First-principles data

r²SCAN run on CdHg2SeTe2 (100) (Imm2), 11.3 Å film finished: surface energy = 0.21 J/m2
HSE run on ZrS2Br2, Sb on the S site (Sb_S) (site 1 of 2) in a sheet, 25% Sb (remark: doubtful) finished: electron affinity = 4.99 eV
r2SCAN+SOC run on PdZn2F6 (P-31m), neutral interstitial Xe (Xe_i), 27-atom cell, from the pure elements (remark: doubtful: it includes the strain energy of another functional's geometry) finished: formation energy = 2.62 eV
r²SCAN run on TaCoGe (F-43m), Ru on the Co site (Ru_Co), 1 in 8 finished: calculated widest gap near the Fermi level = 1.028 eV, calculated gap between filled and empty levels = 0.000 eV
HSE run on Ba4PdP2 (I-42d), Cu on the Pd site (Cu_Pd), 1 in 4 finished: calculated widest gap near the Fermi level = 0.911 eV, calculated gap between filled and empty levels = 0.000 eV
v2-sregTM run on ZrNb2C3 (010) (Immm), 4.5 Å film finished: density of states within about 0.2 eV of the Fermi level = 0.411 states/eV per atom
GGA-PBEsol run on Pt3AgAu (Cm) finished: density = 18.95 g/cm³, mean distance to the nearest neighbour = 2.777 Å, lattice constant a = 4.818 Å, lattice constant b = 8.342 Å, lattice constant c = 11.76 Å, β of the conventional cell = 97.95 °
HSE run on Sc2V2O7 (010) (C2/m), 4.4 Å film (remark: doubtful: the cells may differ in a second way, such as a distortion that only some of them made, so their differences needn't come from the stated change) finished: calculated band gap = 2.15 eV
GGA-PBEsol run on InBPSb (P3m1) finished: volume = 21.5 Å³/atom
r2SCAN+rVV10 run on ordered Hf0.6Zr0.4C (I4/mmm), neutral missing Hf atom (v_Hf) (site 2 of 2), 50-atom cell, from the pure elements (remark: doubtful: it includes the strain energy of another functional's geometry) finished: formation energy = 9.88 eV
r2SCAN+D3(BJ)-ATM run on Au3Sn2Sb (C2/c), (110) surface, 13.1 Å film finished: calculated band gap = 0.00 eV
r²SCAN run on LaNiGe3 (I4mm) finished: lattice constant a = 4.406 Å, lattice constant c = 9.681 Å
HSE03 run on Pt3GaO8 (R-3m) finished: density of states within about 0.4 eV of the Fermi level = 0.520 states/eV per atom
HSEsol run on Sc2Ni6Si, film with its surfaces parallel to the (100) planes, about 8 Å thick (on the ordered crystal's own axes) finished: work function = 3.93 eV
r²SCAN run on AgGaS2 (Pna21), (010) surface, 4.0 Å film finished: surface energy = 0.38 J/m2
r2SCAN+D3(BJ)-ATM+SOC run on Ba2IrAgN (P4/mmm), B substituting for N, 1 in 6 finished: density of states within about 0.4 eV of the Fermi level = 0.390 states/eV per atom
r2SCAN+D3(BJ) run on Hf3ZrSe6Te2 (Cm), atomically thin sheet, 1 layer finished: mean distance to the nearest neighbour = 2.701 Å, height between the outermost atoms = 3.469 Å, lattice constant a = 3.824 Å, lattice constant b = 13.24 Å
r2SCAN+D3(BJ) run on TiMo2S3Se3 (Cm), Bi on the S site (Bi_S) (next to 1 Mo and 2 Ti), 1 in 9 finished: lattice constant a = 12.90 Å, lattice constant b = 3.277 Å, lattice constant c = 9.957 Å, mean distance from the doped site to its 3 nearest neighbours = 3.049 Å, change in volume per atom = 1.918 %
GGA-PBEsol run on MgCdZn3Te5 (Imm2) finished: calculated smallest direct gap = 1.201 eV
mTASK run on CoNiSi (Pnma), Mg on the Co site (Mg_Co), 1 in 8 finished: density of states within about 0.4 eV of the Fermi level = 0.580 states/eV per atom
rMS-RPBEl run on YRuSi (P4/nmm), Pd on the Ru site (Pd_Ru), 1 in 8 (remark: doubtful: it includes the strain energy of another functional's geometry) finished: substitution energy = -0.47 eV
GGA-PBEsol run on Ta3MoAs3P (Cm), neutral Ta vacancy (site 1 of 3), 24-atom cell finished: density of states within about 0.4 eV of the Fermi level = 0.354 states/eV per atom
HSE run on CdZnS2 (Cm), (010) surface, 7.9 Å film finished: ionization energy = 6.67 eV
HSE run on Ba3NiRu2Ir3As6 (F222) finished: calculated band gap = 0.00 eV
HSE run on Ag5Ga4 (110) (I4/mmm), 14.0 Å film finished: calculated band gap = 0.00 eV
r²SCAN run on ZrSi2O6 (001) (C2/c), 7.6 Å film finished: electron affinity = 2.74 eV
r²SCAN run on NbMo4SSe9, atomically thin sheet finished: lattice constant a = 5.800 Å, lattice constant b = 16.72 Å, height between the outermost atoms = 3.362 Å
r²SCAN run on LaSc3As4Te4 (Pm) finished: energy of mixing from ScAsTe and LaAsTe in the Pnma structure = 25.46 meV/atom
HSE run on TaRhNiCu (100) (I-4m2), 7.6 Å film finished: calculated band gap = 0.00 eV
r2SCAN+D3(BJ) run on SbTeBr (P3m1) finished: bulk modulus = 23 GPa
HSE run on Mg2LaZn2Sn2 (R-3m), (11-20) surface, 4.7 Å film (remark: doubtful: it includes the strain energy of another functional's geometry) finished: surface energy = 0.65 J/m2
r²SCAN run on PdAu2Sn4 (110) (C2/m), 7.8 Å film finished: surface energy = 0.73 J/m2